Computed values

- HgPBr in Cm, sheet, 5 layers: PBE+D3(BJ) N(E) within ~0.2 eV of E<sub>F</sub> 0.130 states/eV per atom
- AlIn<sub>2</sub>As<sub>3</sub> (100) surface in Imm2, 6.3 Å film: PBE+D3(BJ) EA 4.63 eV